Simulation summary

transition-state theory on HSE06-D3(BJ)//r²SCAN+rVV10 gives the etch step (*O)SiF3 + H(g) → *O• + SiHF3(g) (H• breaking the last Si-O back bond, from the Si side; once the site has reacted with 2 HF) on amorphous SiO2 with 4.1 F per nm² (at a site where one Si atom starts bonded to F at 1.56, F at 1.57, F at 1.57, O at 1.60 Å, 1.45 nm² cell) (remark: this method missed its lab check on barriers; one patch of a glass that a learned potential made; one site of one small amorphous model; other bonds change too; semilocal DFT tends to lower or remove radicals' barriers; the products lie above the transition state; the surface is metastable, as it has a lower form) a log10 r (r in s⁻¹ per free site) from the gas phase at 1 Torr, 25 °C of -31.1, a log10 r (r in s⁻¹ per free site) from the gas phase at 1 Torr, 250 °C of -15.6 and a log10 r (r in s⁻¹ per free site) from the gas phase at 1 Torr, 600 °C of -7.3.